Q: What does HISS give for a thin (110)-oriented layer of AlCuPtMn (t ≈ 11 Å, outermost Al atoms replaced with Cd)?
A: The calculated band gap is 0.00 eV.